Compound, Space group, System, Functional, Remark, Surface energy σ [J/m²]
CrB-type MoB (001), -, 6.1 Å thick, r2SCAN meta-GGA, -, 3.56
MgLa2TiO6, P21/c, "(010) surface, 8.4 Å film", revPBE, doubtful: it includes the strain energy of another functional's geometry, 0.95
rocksalt ZrN (001), "Fm-3m, no. 225", 13.7 Å thick, SevenNet-l3i5 (machine-learned potential), -, 1.19
Ru3Ag (110), "P4/mmm, no. 123", 7.6 Å thick, MACE-MPA-0 (machine-learned potential), -, 1.99
chalcopyrite AgGaS2, I-42d, "(110) surface, 8.2 Å film", PET-OMat-S+D3(BJ) (machine-learned potential), -, 0.58
IrPt (100), "C2/m, no. 12", 4.5 Å thick, DFT (PBE), -, 1.86
Al2B3P5 (010), "Cm, no. 8", 3.4 Å thick, DFT (PBEsol), -, 0.86
Cd2PCl, R3m, "(11-20) surface, 4.3 Å film", WC, doubtful: it includes the strain energy of another functional's geometry, 0.28